Calculated properties

HSE06 predicts that a (001) film of ZrTiSn (about 8 Å thick (on the ordered crystal's own axes), with Pb for the outermost Sn) has a theoretical band gap of 0.00 eV.

HSE06 gives LiCaAs (Pnma) a theoretical band gap of 1.84 eV.

HSE06 gives the (100) surface of zinc tantalate (ZnTa2O6) (No. 44) (11.3 Å film) a theoretical band gap of 5.17 eV. Measurements on bulk ZnTa2O6 (Pbcn) find a band gap of 4.36 eV.

HSE06 gives the (101) surface of Zr4NiCu (P4/mcc) (8.0 Å film) a theoretical band gap of 0.00 eV.

HSE06 gives the (11-20) surface of InAl3As2Sb2 (R3m) (4.3 Å film) a theoretical band gap of 2.20 eV.

HSE12s gives a Ca3In3Mg2(010) slab (No. 71) (7.4 Å film) a theoretical band gap of 0.00 eV.

HSE06 gives a film with its surfaces parallel to the (100) planes of AuPtSn2Sr (about 9 Å thick (on the ordered crystal's own axes)) a theoretical band gap of 0.00 eV.

HSE06 gives a CuIrMg3(100) slab (No. 63) (4.4 Å film) a theoretical band gap of 0.00 eV.

r2SCAN gives AlGa2Ni2 (No. 164) a theoretical band gap of 0.00 eV.

HSEsol gives an InMgNi2(10-10) slab (No. 194) (3.7 Å film) a theoretical band gap of 0.00 eV.

HSE06 gives InAsS3 (Immm) (remark: doubtful: two programs disagree under PBEsol) a theoretical band gap of 1.93 eV.

HSE06 gives CdGa2GeN4 (No. 121) a theoretical band gap of 2.50 eV.

r²SCAN+D3(BJ) gives InKP (No. 2) a theoretical band gap of 0.98 eV.

r2SCAN gives an Al2Ir2La(100) slab (No. 129) (6.4 Å film) a theoretical band gap of 0.00 eV.

PBEsol gives a S2SnSr(010) slab (No. 8) (11.7 Å film) a theoretical band gap of 1.07 eV.

HSE06 predicts that an AlHf6Mo(100) slab (No. 139) (9.0 Å film) has a theoretical band gap of 0.00 eV.

HSE06 predicts that an IrPd2Sn4(11-20) slab (No. 166) (10.5 Å film) has a theoretical band gap of 0.00 eV.

HISS+SOC gives a BeSiTe4Tl2(100) slab (No. 121) (12.5 Å film) a theoretical band gap of 0.77 eV.

HSE06 predicts that a film with its surfaces parallel to the (100) planes of B2Ti2W (about 9 Å thick (on the ordered crystal's own axes), with Hf for the outermost Ti) has a theoretical band gap of 0.00 eV.

HISS predicts that an IrRhW(010) slab (No. 11) (10.8 Å film) has a theoretical band gap of 0.00 eV.

r2SCAN predicts that Al2BaGa3Zn2 (No. 8) has a theoretical band gap of 0.00 eV.

r2SCAN gives K2NiTe2 (No. 12) a theoretical band gap of 0.59 eV.

HSE06 predicts that ordered Al2Te2.5S0.5 (No. 8) has a theoretical band gap of 2.21 eV.

PBEsol gives Ni4TiSi3 (Cmm2) a theoretical band gap of 0.00 eV.